Q: What does rVV10 give for orthorhombic iron selenide in Cmme (-1.5% (001) biaxial strain)?
A: The longest distance from Fe to its first shell of neighbours is 2.606 Å and the strain normal to the (001) plane is 1.327 %.

Q: What does GGA-PBE give for monoclinic FeNiSi2 in P21 (-1.5% (001) biaxial strain)?
A: The longest distance from Fe to its first shell of neighbours is 2.818 Å and the strain normal to the (001) plane is 1.289 %.